First-principles data

With WC, we obtain for Ag2 Cl1 I1 [#123] (remark: doubtful: it includes the strain energy of another functional's geometry) an energy of mixing from AgCl and AgI in the Fm-3m structure of 21.10 meV/atom.